Calculated properties

| Compound | Space group | Case | Method | Remark | Result |
|---|---|---|---|---|---|
| Cd3SSeTe | P3m1 | neutral Cd monovacancy (next to 3 S and 1 Te), supercell of 36 atoms | GGA-PBE | doubtful: the moment doesn't fit the electron count, so bands are partly filled on this k-mesh | calculated largest energy gap near the Fermi level 0.325 eV; calculated HOMO-LUMO gap 0.000 eV |
| ordered W0.6Mo0.4(100) slab | C2/m | film thickness 19.2 Å | revPBE | - | near-Fermi-level density of states (DOS, window half-width ≈ 0.2 eV) 0.662 states/eV per atom |
| Ti5CN4 | I4/m | W substituting for Ti (next to 2 C and 4 N), 1 in 15 | TPSS | doubtful: it includes the strain energy of another functional's geometry | substitution energy 2.97 eV |
| Na2ThF6 | P-62m | neutral antisite Th on the Na sublattice, supercell of 27 atoms | GGA-PBEsol | - | cell spin magnetic moment 3 μ_B; largest local spin magnetic moment μ_spin 0.499 μ_B |